Simulation summary

Calculations on Pb4N2BrI (space group R-3m) with MACE-MPA-0 (machine-learned potential) yield a bulk modulus of 49 GPa. With PBEsol, we obtain for UGeS (space group I4/mmm, tetragonal) a bulk modulus of 111 GPa. With HSE06, we obtain for Zr3In2Ga (space group P4/mmm, tetragonal) a bulk modulus of 106 GPa. Calculations on ZnN6 (space group C2) with PET-MAD-S 1.6+D3(BJ) (machine-learned potential) yield a bulk modulus of 21 GPa. With PBEsol, we obtain for CsRbLa2O4 (space group P-6m2, hexagonal) a bulk modulus of 71 GPa. With PET-OMat-S (machine-learned potential), we obtain for Al4B3N6P (space group R3m, rhombohedral) a bulk modulus of 205 GPa. Calculations on Nb4CrB6 (space group Cmmm, orthorhombic) with PET-OMat-S (machine-learned potential) yield a bulk modulus of 265 GPa. Calculations on BeCd6Te7 (space group R3, rhombohedral) with r2SCAN yield a bulk modulus of 43 GPa. Calculations on Sr2CaCoS6 (space group P21/c, monoclinic) with PET-OMat-S (machine-learned potential) yield a bulk modulus of 52 GPa. Calculations on HfTi2SiO8 (space group Immm, orthorhombic) with SevenNet-0+D3(BJ) (machine-learned potential) yield a bulk modulus of 220 GPa. Calculations on Li2CuPS4 (space group Pc, monoclinic) with PET-MAD-S 1.6 (machine-learned potential) yield a bulk modulus of 45 GPa. With PBEsol, we obtain for MgZrPdZn (space group F-43m, cubic) a bulk modulus of 115 GPa. With SevenNet-0 (machine-learned potential), we obtain for Pt5Pd7 (space group Cm, monoclinic) a bulk modulus of 189 GPa. Calculations on Mg3Al2O6 (space group R3m, rhombohedral) with HSE06 yield a bulk modulus of 169 GPa. With BEEF-vdW, we obtain for CdInSbS (space group R3m, rhombohedral) a bulk modulus of 38 GPa. Calculations on RuGe2 (space group P4/mmm, tetragonal) (on the lattice of RuSi2) with PBEsol yield a bulk modulus of 254 GPa. With PET-MAD-S 1.6 (machine-learned potential), we obtain for KAuCdS2 (space group P2/c, monoclinic) (on the lattice of KAuCdSe2) a bulk modulus of 14 GPa. Calculations on Pb2CdSnTe4 (space group R3m, rhombohedral) with PET-OMat-S (machine-learned potential) yield a bulk modulus of 30 GPa. Calculations on CaPb4Se5 (space group I4/m, tetragonal) with PET-OMat-S (machine-learned potential) yield a bulk modulus of 46 GPa. With PBEsol, we obtain for Hf4Ga3Al (space group Pmm2, orthorhombic) a bulk modulus of 128 GPa. Calculations on La2AlSi2 (space group Immm) with MACE-MPA-0 (machine-learned potential) yield a bulk modulus of 67 GPa. Calculations on K2AuCuSe2 (space group C2/m, monoclinic) (on the lattice of Rb2AuCuSe2) with PBEsol yield a bulk modulus of 11 GPa. With SevenNet-l3i5 (machine-learned potential), we obtain for Mg2Cd3AuCu2 (space group C222, orthorhombic) a bulk modulus of 77 GPa. With PET-OMat-S (machine-learned potential), we obtain for elpasolite Cs2KInF6 a bulk modulus of 30 GPa. Calculations on TaCoNi2 (space group Pmmn, orthorhombic) with SevenNet-l3i5 (machine-learned potential) yield a bulk modulus of 202 GPa. With BEEF-vdW, we obtain for UIrSb (space group F-43m, cubic) a bulk modulus of 118 GPa. With PET-OMat-S (machine-learned potential), we obtain for Al2NP (space group Cm) a bulk modulus of 119 GPa. Calculations on AuAsSe4 (space group C2/c) with SevenNet-l3i5 (machine-learned potential) (remark: doubtful: it relaxed to a cell whose proportions differ from the given one's by over 8%) yield a bulk modulus of 11 GPa. With rev-vdW-DF2, we obtain for In2TeSe (space group P63mc, hexagonal) a bulk modulus of 23 GPa. Calculations on NbMnAl (space group P63/mmc, hexagonal) with MACE-MPA-0 (machine-learned potential) yield a bulk modulus of 131 GPa. Calculations on Nb2Pb (space group I4/mmm, tetragonal) with PET-MAD-S 1.6 (machine-learned potential) yield a bulk modulus of 130 GPa. Calculations on BaWSe3 (space group Pm-3m) with PET-OMat-S (machine-learned potential) yield a bulk modulus of 70 GPa.